According to B3LYP-D4/C-PCM, the second transition state in the aqueous cleavage of the Si-Si bond of Si(OH)F-Si on an edge of a ten-atom cage cut from silicon and capped with H, as on a (100) face (a cluster model of silicon) by HF (3 further explicit waters, etchant at 1 mol/L, associative path; at this point: Si-Si breaks) has a Si-Si distance (bond to the leaving group) of 3.397 Å and a magnitude of the imaginary frequency of 76 cm-1.
According to r2SCAN, an O atom (bonded to 3 In; 3.10 Å from the defect) at interstitial H (charge +1; as a hydroxyl; nearest metals Ga at 2.3 Å, Ga at 2.4 Å, Ga at 2.6 Å, Zn at 2.7 Å and In at 2.7 Å) in amorphous oxide with a metal composition of In:Ga:Zn = 2:2:1 (remark: such values missed their lab check; a learned potential made the glass) has a quadrupole coupling C_Q of ¹⁷O of 5.01 MHz and a field-gradient asymmetry η of 0.51.
At the DD-RSH-CAM level, silver on the gallium site in corundum-type Ga2O3 shows a zero phonon line (hole capture at charge -1) of 3.04 eV, a relaxation energy (hole capture at charge -1) of 1.02 eV, a mean phonon energy (hole capture at charge -1) of 58 meV, a lower bound on the Huang Rhys factor (hole capture at charge -1) of 17.6, a classical barrier to nonradiative capture (hole capture at charge -1) of 1.00 eV and an emission peak if radiative (hole capture at charge -1) of 2.02 eV.
According to harmonic transition-state theory on r2SCAN+rVV10//rev-vdW-DF2, the reaction MoH2Cp2* → MoH2(Cp)* + (Cp)* on Mo/N-terminated β-Mo2N(001) (remark: the same calculation in rev-vdW-DF2 missed its lab check on barriers; it probably has a faster way to split) has a log10 of the forward rate constant in s⁻¹ (200 °C) of 11.9, a log10 of the forward rate constant in s⁻¹ (300 °C) of 12.2, a log10 of the forward rate constant in s⁻¹ (400 °C) of 12.4, a log10 of the backward rate constant in s⁻¹ (300 °C, per site at unit coverages) of 8.3 and a log10 of the reaction probability per collision from the gas (300 °C) of 0.0.
According to r2SCAN, indium replacing aluminum at the intrinsic stacking fault on the (111) plane in AlAs (space group F-43m) (charge state 0) (remark: not checked against measurements) has a segregation energy (on the site nearest the fault plane, negative if bound) of -0.018 eV and a change in the fault energy per 1% of sites (estimated for a dilute random solution) of 0.0 mJ/m².
According to r2SCAN, a calcium self-interstitial in CaSi (space group Cmcm) (remark: not checked against measurements; uses lower magnetic states in which it wasn't relaxed) has a migration volume (along c) of 4.0 Å³, a Vineyard attempt frequency (along c) of 23 THz and a magnitude of the saddle's imaginary frequency (along c) of 2.9 THz.
At the r2SCAN level, the 19 non-hydroxyl O atoms (those within 4 Å of the defect) at an O vacancy holding two H (charge +2; as one H on metal and a hydroxyl; the missing O was bonded to 2 Ga and 1 Zn; nearest metals Ga at 1.8 Å, Zn at 1.9 Å, Ga at 2.0 Å, Ga at 3.2 Å and Ga at 3.4 Å) in amorphous In-Ga-Zn oxide (In:Ga:Zn = 1:1:4) (remark: not checked against measurements; a learned potential made the glass; without the cell's charged background, about 0.2 eV higher per unit of positive charge) shows a mean initial-state O 1s binding-energy shift (relative to the same atoms without the defect) of 0.17 eV.
According to HISS, a silicon self-interstitial in zinc-blende SiGe (ordered compound, not a random alloy, M_tot(q = +1) = 1 μB, M_tot(q = 0) = 0 μB) (remark: one charge is never the lowest (negative U); one vibration describes it poorly; such barriers missed their lab check, and real ones can be far lower) has a Marcus capture barrier (electron capture at charge +1) of 0.33 eV, a classical capture barrier from the configuration-coordinate curves (hole capture at charge 0) of 0.00 eV and a Marcus capture barrier (hole capture at charge 0) of 0.00 eV.
According to r2SCAN+rVV10 on rescaled rev-vdW-DF2 geometries, one indium atom incorporated in delta-phase Ni2Si at the nickel lattice site 4.4 Å below the (100) surface terminated by nickel (shortest axis b, longest axis c) (remark: the same calculation in rev-vdW-DF2 missed its lab check on pure metals; the clean slab may be magnetic) has a substitution energy (In taken from gaseous InH3 minus 3/2 H2, Ni returned to ferromagnetic solid Ni) of 0.64 eV.
According to ωB97M-V//ωB97X-D3(BJ), the gas-phase dissociation MoCpH(CO)⁻ → MoH(CO) + Cp⁻ (remark: not checked against measurements; a ground state's spin is unsure) has a dissociation energy at 0 K of 3.45 eV.
At the HSE06 on r2SCAN+rVV10 geometries level, wz-AlN with a cation-site Gd concentration of 25% (unstressed, one Al36Gd12N48 SQS, uniform polarity inversion across the flat-layer hexagonal state) (remark: not checked against measurements) shows a switching barrier of 272.4 meV per formula unit.
According to r2SCAN+rVV10, the polar o-phase of HfO2 (Pca2_1) with Si substituting 3.12% of the cations and 3.12% of the O sites left vacant without charge compensation (fully relaxed, one Hf31SiO62 special quasirandom structure (SQS), single-domain, x_1 along the long axis and x_3 along P, with P referenced to fluorite) (remark: not checked against measurements) has a piezoelectric constant e33 of -1.59 C/m², a piezoelectric constant e31 of -1.40 C/m², a piezoelectric constant e32 of -1.24 C/m², a piezoelectric constant e15 of -0.20 C/m² and a piezoelectric constant e24 of 0.76 C/m².
At the r2SCAN level, a free-standing 0.96 nm diameter [001] nanowire of CuAl2 (space group I4/mcm) (24 atoms per repeat, as Al16Cu8, 300 K, current along the wire) (remark: not checked against measurements; partly reconstructed from the ideal cut; very sensitive to the Fermi level) shows a ballistic conductance of 5.35 G₀, a ballistic conductance per cross-sectional area of 0.577 ×10¹⁵ S/m², a ratio to the bulk's ballistic conductance per area of 0.517 and a ratio to the bulk's conductivity (at the same constant relaxation time) of 0.318.
At the rev-vdW-DF2 level, CH2C(C)C adsorbed on Ni(111) shows a net Bader charge on the adsorbate of -0.77 e, a work function change on adsorption (one adsorbate per 0.85 nm²) of -0.43 eV and a highest harmonic wavenumber of the adsorbate of 3160 cm-1.
At the r2SCAN level, an oxygen vacancy defect adjacent to a hydrogen interstitial defect in alpha-Al2O3 (space group R-3c) (charge +1, C2 symmetry, local vibrational mode: the highest of 3) (remark: the H fills the vacancy) shows a share of the mode's kinetic energy (on the defect's H) of 0.95 and an angle of the motion from the c axis (for the defect's H) of 49 degrees.
According to harmonic transition-state theory on r2SCAN+rVV10//rev-vdW-DF2, the reaction Al(CH3CH(CH2)CH3)3Cl* + Ni(tmeda)Cl* → Ni(CH3CH(CH2)CH3)(tmeda)Cl* + Al(CH3CH(CH2)CH3)2Cl* on Al/Ni-terminated NiAl(110) (tmeda: tetramethylethylenediamine) (remark: the same calculation in rev-vdW-DF2 missed its lab check on barriers; only an estimate, as no saddle converged; further bonds break past the saddle) has a log10 of the forward rate constant in s⁻¹ (200 °C, per site at unit coverages) of -9.1, a log10 of the forward rate constant in s⁻¹ (300 °C, per site at unit coverages) of -5.1, a log10 of the forward rate constant in s⁻¹ (400 °C, per site at unit coverages) of -2.3 and a log10 of the backward rate constant in s⁻¹ (300 °C, per site at unit coverages) of -3.8.